We ran r2SCAN meta-GGA on Nb12SnGe3 (space group Fm-3) and found that its bulk modulus is 180 GPa.
We ran r2SCAN meta-GGA on Ca₄DyO₅ (space group No. 87) and found that its width of the clear window above the lowest plasmon is 3.41 eV, its width of the hyperbolic range of photon energy is 0.00 eV, its chroma C* is 69, its lightness L* is 36, its redness a* is 58 and its yellowness b* is 37.
We ran Boltzmann equation in the hybrid HSE06 on CaNiCo₂O₆ (space group No. 8) (temperature: 300) and found that its mean lattice thermal conductivity in HSE06 at 300 K is 39.7 W/(m K), its lattice thermal conductivity in its worst direction at 300 K by the Boltzmann equation in HSE06 is 11.04 W/(m K), its ratio of the best direction's lattice thermal conductivity to the worst's at 300 K by the Boltzmann equation in HSE06 is 5.10, its mean width of the phonons, as a share of their frequency, at 300 K by the Boltzmann equation in HSE06 is 0.40 % and its share of the lattice thermal conductivity that is tunnelling between modes at 300 K by the Boltzmann equation in HSE06 is 1.00 %.
When LiMgAu2Sn2 (space group P-4m2) (wavelength: 633, thickness: 10) is calculated with PBEsol, for the best-conducting or the mean polarisation, the energy of the lowest plasmon for the best-conducting or the mean polarisation is 2.45 eV.
We ran r2SCAN+U on K₂Mn₂VO₄(AsO₄) (space group No. 146) and found that its volume is 15.9 Å³/atom.
We ran Boltzmann equation in r2SCAN, with Ca's mass set to 72.6 on CaPb2SnTe4 (space group R-3m) (temperature: 300, mass of: Ca, mass: 72.6) and found that its mean lattice thermal conductivity at 300 K by the Boltzmann equation in r2SCAN, with one element's mass changed is 0.71 W/(m K), its lattice thermal conductivity in its best direction at 300 K by the Boltzmann equation in r2SCAN, with one element's mass changed is 0.75 W/(m K), its lattice thermal conductivity in its worst direction at 300 K by the Boltzmann equation in r2SCAN, with one element's mass changed is 0.65 W/(m K), its ratio of the best direction's lattice thermal conductivity to the worst's at 300 K by the Boltzmann equation in r2SCAN, with one element's mass changed is 1.16, its mean lattice thermal conductivity with one isotope of each element at 300 K by the Boltzmann equation in r2SCAN, with one element's mass changed is 0.71 W/(m K) and its mean width of the phonons, as a share of their frequency, at 300 K by the Boltzmann equation in r2SCAN, with one element's mass changed is 7.75 %.
When a (0001)-oriented surface of Zr₃Te₂I₆ (space group No. 164) is calculated with r2SCAN+rVV10, the surface energy is 0.14 J/m2.
We ran r2SCAN meta-GGA on CaYOsIr₃ (space group No. 160) and found that its volume is 17.8 Å³/atom.
When Na₃Li₂SrNbNiAs₄ (space group No. 6) is calculated with r2SCAN+rVV10, the bulk modulus is 26 GPa.
When FeGa₂Al (space group No. 113) is calculated with r2SCAN meta-GGA, the shear modulus is 78 GPa and the Young's modulus is 193 GPa.
We ran r2SCAN meta-GGA on RbMn8As4Te2 (space group I4/mmm) and found that its density is 5.05 g/cm³, its energy above competing phases is 63 meV/atom, its cohesive energy is 3.35 eV/atom and its states at Fermi level is 0.32 per eV per atom.
When a (011̄2)-oriented surface of Au₂Zn₃ (space group No. 164) is calculated with r2SCAN+rVV10 (remark: perhaps lowered by a distortion), the surface energy is 1.16 J/m2.
When Sn₂Ta₂O₇ (space group No. 4) is calculated with r2SCAN meta-GGA, the net moment is 0.00 μB/atom.
When Mg₂InB₂ (space group No. 166) (spin-orbit: if heavy) is calculated with r2SCAN meta-GGA, the phonon-limited resistivity at 300 K along the best direction is 6.92 μΩ cm, the ratio of the highest to the lowest resistivity by direction is 3.07, the phonon-limited resistivity at 77 K by Ziman's formula in r2SCAN, with any correction for spin-orbit coupling is 1.56 μΩ cm, the rise of the phonon-limited resistivity with temperature at 300 K in r2SCAN, with any correction for spin-orbit coupling is 0.392 % per K, the Drude lifetime of the electrons at 300 K in r2SCAN, with any correction for spin-orbit coupling is 11.2 fs and the plasma energy in r2SCAN, with any correction for spin-orbit coupling is 7.01 eV.
When a (101̄)-oriented surface of K₂CuCdSiAs₃ (space group No. 6) is calculated with r2SCAN+rVV10 (remark: may be polar), the surface energy is 0.48 J/m2.
We ran r2SCAN meta-GGA on the (100) surface of Tl2WO3(TeO3) (space group P213) and found that its ionization energy is 6.05 eV.